Ni-site Al in amorphous Ni₅₀Ta₅₀, averaged over sites / r2SCAN (remark: not checked against measurements; a learned potential made the glass; only 2 sites gave a value) / E_sub (vs. bulk Al and bulk Ni) -0.19 eV